monoclinic HfO2 (P21/c), S on O's site, on the O site with 3 Hf neighbours at a mean 2.08 Å, net spin 0 μB at charge 0 and 1 μB at charge -1 | r2SCAN (remark: one charge would lose its carrier to a band; this method missed its lab check) | (0/-) thermodynamic transition level above the valence band edge 4.70 eV | (0/-) thermodynamic transition level below the conduction band edge -0.11 eV
beta-Si3N4, platinum interstitial, most stable geometry for each charge state | r2SCAN (remark: not checked against measurements) | (+/0) thermodynamic transition level above the valence band edge 1.22 eV | rate of change with pressure of E_T − E_V for the (+1/0) level -1 meV/GPa | pressure derivative of the (+1/0) level depth below the conduction-band minimum 15 meV/GPa